DFT results

## Zr3O2 (R-3c), (11-23) surface
RPBE results
RPBE ΔE_ads(*H): -1.00 eV

## Co4GaGe3 (R3), (21-31) surface
DFT-r2SCAN results
γ_surf: 1.5 J m⁻²